Task: estimate the DFT-PBEsol result for the band of the O-H stretch of weakly hydrogen-bonded OH bonded to Si (the lower in wavenumber of 2 such; one mode per cell) at the reacting site before the step O-HfBr3* + NH3 → O-HfBr2(NH2)* + HBr (earlier: HfBr4 binds at O-H and loses Br as HBr) on α-cristobalite SiO2(101) with a single-silanol density of 4.9 nm⁻² (lateral cell size 1.6 nm²).
Answer: average length of the bonds undergoing the stretching vibration 0.986 Å